Calculated properties

| Compound | Case | Method | Remark | E<sub>TS</sub> − E<sub>min</sub> for diffusion (TS: highest point of the easiest path through the glass, min: lowest-energy site) [eV] |
|---|---|---|---|---|
| GeSe<sub>2</sub> with an amorphous structure | one NH3 molecule, at one cell's bottleneck, centred 2 Å from the nearest atom of the undisturbed glass, closest contact H to Se 2.40 Å | rev-vdW-DF2 on r²SCAN+rVV10 geometries | not checked against measurements; a learned potential made the glass; a lower path may be missing; counted from a lower form of the glass; the top is approximate, as no saddle converged | 0.93 |